gas-phase dissociative electron attachment e⁻ + Rh(acac)3 → Rh(acac)2⁻ + acac, acac: acetylacetonato; PBE0-D3(BJ)//ωB97X-D3(BJ) (remark: not checked against measurements); Eth (thermochemical, 0 K) 1.44 eV
dissociative electron attachment to gas-phase SiCl(OH)2 producing SiCl(OH)⁻ and OH; PBE0-D3(BJ)//ωB97X-D3(BJ) (remark: not checked against measurements); Eth (thermochemical, 0 K) 2.93 eV